{"formula": "HF/a-InGaZnO4 (coverage 3.4 nm⁻², clean starting surface)", "case": "surface unit cell of 1.16 nm²", "xc": "r2SCAN+rVV10", "remark": "a rebuilt layer, which a real surface needn't reach; from a provisional projection; one patch of a glass that a learned potential made", "mean ICOHP of the intact back bonds to Ga, In, Zn before the modification (surface O bonded to 1 H of the added atoms) [eV]": -4.39, "mean ICOHP of the intact back bonds to Ga, In, Zn after the modification (surface O bonded to 1 H of the added atoms) [eV]": -3.41}